{"formula": "amorphous In-Ga-Zn oxide (In:Ga:Zn = 2:3:1)", "case": "O atom (bonded to 2 Ga; to 2 Ga and 1 Zn without the defect; 3.49 Å from the defect) at interstitial H (charge -1; as H on metal; nearest metals Ga at 1.7 Å, Zn at 1.7 Å, Ga at 2.5 Å, In at 3.5 Å and In at 3.6 Å)", "xc": "HSE06 on r²SCAN geometries", "remark": "such values missed their lab check; a learned potential made the glass; usually not the lowest form at this charge; includes a lasting rearrangement of the glass", "quadrupole coupling C_Q of ¹⁷O [MHz]": -6.47}
{"formula": "amorphous In-Ga-Zn oxide (In:Ga:Zn = 1:3:6)", "case": "O atom (bonded to 2 Ga and 1 Zn; 3.08 Å from the defect) (the lower in coupling of 2 such) at an O vacancy (charge +2; the missing O was bonded to 1 Ga and 3 Zn; nearest metals Ga at 2.0 Å, Zn at 2.1 Å, Zn at 2.7 Å, Zn at 2.8 Å and Ga at 3.4 Å)", "xc": "HSE06 on r²SCAN geometries", "remark": "such values missed their lab check; a learned potential made the glass", "quadrupole coupling C_Q of ¹⁷O [MHz]": 5.60}
{"formula": "a-InZnO (In:Zn = 2:1)", "case": "O atom (bonded to 3 In; 3.88 Å from the defect) at an O vacancy holding two H (charge +2; as one H on metal and a hydroxyl; the missing O was bonded to 2 In and 2 Zn; nearest metals Zn at 2.2 Å, In at 2.2 Å, Zn at 2.3 Å, In at 2.6 Å and In at 2.9 Å)", "xc": "r2SCAN meta-GGA", "remark": "such values missed their lab check; a learned potential made the glass; includes a lasting rearrangement of the glass", "quadrupole coupling C_Q of ¹⁷O [MHz]": 3.56, "field-gradient asymmetry η": 0.42}
{"formula": "amorphous In-Ga-Zn-O (In:Ga:Zn = 2:1:1)", "case": "O atom (bonded to 4 In; 2.60 Å from the defect) at interstitial H (charge +1; as a hydroxyl; nearest metals In at 2.5 Å, In at 2.5 Å, Ga at 2.5 Å, Ga at 2.5 Å and In at 2.9 Å)", "xc": "HSE06 on r²SCAN geometries", "remark": "such values missed their lab check; a learned potential made the glass", "quadrupole coupling C_Q of ¹⁷O [MHz]": 3.29}
{"formula": "amorphous In-Ga-Zn-O (In:Ga:Zn = 1:4:1)", "case": "O atom (neighbours Ga at 1.80 Å (which has 4 O), Ga at 2.03 Å (3 O), In at 2.11 Å (5 O); 3.17 Å from the defect) at an O vacancy (charge 0; the missing O was bonded to 1 In and 3 Ga; nearest metals Ga at 1.5 Å, Ga at 2.0 Å, Ga at 2.4 Å, In at 2.5 Å and Ga at 3.2 Å)", "xc": "r2SCAN meta-GGA", "remark": "such values missed their lab check; a learned potential made the glass", "quadrupole coupling C_Q of ¹⁷O [MHz]": 5.45, "field-gradient asymmetry η": 0.24}
{"formula": "amorphous In-Ga-Zn-O (In:Ga:Zn = 3:2:1)", "case": "O atom (bonded to 1 In and 2 Ga; to 2 In and 2 Ga without the defect; 2.66 Å from the defect) at an O vacancy (charge +2; the missing O was bonded to 1 In, 2 Ga and 1 Zn; nearest metals In at 2.3 Å, Ga at 2.3 Å, Ga at 2.4 Å, Zn at 2.9 Å and Ga at 3.0 Å)", "xc": "HSE06 on r²SCAN geometries", "remark": "such values missed their lab check; a learned potential made the glass", "quadrupole coupling C_Q of ¹⁷O [MHz]": 4.54}
{"formula": "amorphous In-Ga-Zn-O (In:Ga:Zn = 1:1:2)", "case": "O atom (bonded to 2 Ga and 1 Zn; 3.66 Å from the defect) at an O vacancy (charge 0; the missing O was bonded to 2 Ga and 1 Zn; nearest metals Zn at 1.5 Å, Ga at 1.8 Å, Ga at 2.1 Å, Zn at 3.1 Å and Zn at 3.3 Å)", "xc": "r2SCAN meta-GGA", "remark": "such values missed their lab check; a learned potential made the glass; includes a lasting rearrangement of the glass", "quadrupole coupling C_Q of ¹⁷O [MHz]": 5.06, "field-gradient asymmetry η": 0.67}
{"formula": "a-InGaO (In:Ga = 2:1)", "case": "O atom (bonded to 2 In and 1 Ga; 3.02 Å from the defect) at an O vacancy (charge 0; the missing O was bonded to 4 In; nearest metals In at 1.6 Å, In at 2.2 Å, In at 2.2 Å, In at 2.6 Å and In at 3.6 Å)", "xc": "r2SCAN meta-GGA", "remark": "such values missed their lab check; a learned potential made the glass", "quadrupole coupling C_Q of ¹⁷O [MHz]": 4.25, "field-gradient asymmetry η": 0.52}